{"formula": "ordered TaW0.5Mo0.5", "sg": "Fm-3m", "xc": "PET-MAD-S 1.6 (machine-learned potential)", "enthalpy of formation [eV/atom]": -0.13}
{"formula": "Ga3BN2P2", "sg": "P-4m2", "xc": "rSCAN", "remark": "doubtful: it includes the strain energy of another functional's geometry", "enthalpy of formation [eV/atom]": -0.36}